Simulation summary

compound	case	method	mean distance from O to 2 Si neighbours (for the defect's O, 64-site cell, one k-point) [Å]
Si	Ge_Si–O_i pair, q = 0, point group C1, approximately Cs	HSE06 at r2SCAN's lattice	1.613